Computed values

We ran DFT-HSE06 on MgMnScS₄ in No. 15 and found that its calculated minimum direct energy gap is 1.32 eV.

We ran r²SCAN+rVV10 on CeSe2Br2 in P-1 and found that its calculated minimum direct energy gap is 0.64 eV.

We ran DFT-HSE06 on Cu2GaAlSe4 in I-42m and found that its calculated minimum direct energy gap is 1.37 eV and its calculated band gap with SOC is 1.34 eV. Experimentally, CuAl0.5Ga0.5Se2 (alloy) has a band gap of 2.21 eV (single crystal, 10 K, from A exciton series, wavelength-modulated reflectivity).

When K₄Fe₃F₁₂ in No. 12 is calculated with DFT-HSE06, the calculated minimum direct energy gap is 4.29 eV.